DFT results

InScTe$_{2}$ in R3m
functional: PET-OMat-S (machine-learned potential)
elastic constant C44: 20.07 GPa
Poisson's ratio (Hill average): 0.258
longitudinal speed of sound in a polycrystal: 3.173 km/s
transverse speed of sound in a polycrystal: 1.813 km/s
elastic Debye temperature: 190.2 K

Ti$_{4}$PtRh$_{2}$ in R$\bar{3}$m
functional: DFT (PBEsol)
bulk modulus: 168 GPa

In$_{2}$SeSH$_{2}$ in P1, superlattice period 1 + 1
functional: PET-OMAD-S+D3(BJ) (machine-learned potential)
remark: doubtful: it relaxed to a cell whose proportions differ from the given one's by over 8%
formation energy: -0.3 eV/atom

SiGeS$_{2}$Se$_{2}$ in C2/m, superlattice period 1 + 1
functional: r2SCAN+D3(BJ)
formation energy: -0.5 eV/atom

Pt$_{4}$V in I4/m
functional: DFT (r2SCAN)
calculated band gap: 0.0 eV

ZnBa$_{2}$ in I4/mmm
functional: DFT (PBEsol)
formation energy: -0.1 eV/atom

MgZnC in P4/mmm, 4 + 4 superlattice
functional: PET-OMat-S (machine-learned potential)
volume: 13 Å³/atom

NiPd$_{4}$Fe$_{3}$ in I4/mmm
functional: DFT (r2SCAN)
density of states within about 0.4 eV of the Fermi level: 0.654 states/eV per atom
spin polarisation near the Fermi level: -60.89 %
largest spin moment on one atom: 3.470 μB
orbital moment of the most magnetic element: 0.055 μB

Ga2VPO8 in P-4, 1 + 1 superlattice
functional: MS0
onset of strong absorption (10 per μm): 4.356 eV
reflectance at 589 nm: 6.759 %
refractive index at 589 nm: 1.703
extinction coefficient at 589 nm: 0.000
refractive index at 193 nm: 1.582
extinction coefficient at 193 nm: 0.518

Bi$_{4}$InAlSr$_{2}$ in P4/mmm, superlattice period 1 + 1
functional: HISS+SOC
calculated band gap: 0.0 eV

Mo2Fe3Co2Ni3 in Pc, 2 + 2 superlattice
functional: DFT (r2SCAN)
remark: doubtful: it relaxed to a cell whose proportions differ from the given one's by over 8%
calculated band gap: 0.0 eV

BiCaSbO$_{4}$ in C2/m, superlattice period 2 + 2
functional: hybrid DFT (HSE06)
calculated band gap: 2.9 eV

MgMoZrC in P6$_{3}$mc
functional: DFT-LDA
remark: doubtful: it includes the strain energy of another functional's geometry
formation energy: -0.3 eV/atom

TiHfAs in I4/mmm, superlattice period 1 + 1
functional: DFT (PBEsol)
volume: 18 Å³/atom

Ir3Co in I4/mmm
functional: MACE-MPA-0 (machine-learned potential)
volume: 14 Å³/atom

CoW$_{4}$ in I4/m
functional: DFT (PBEsol)
density: 17.79 g/cm³
mean distance to the nearest neighbour: 2.658 Å
lattice constant a: 6.868 Å
lattice constant c: 3.143 Å
mean distance from Co to its 8 nearest neighbours: 2.670 Å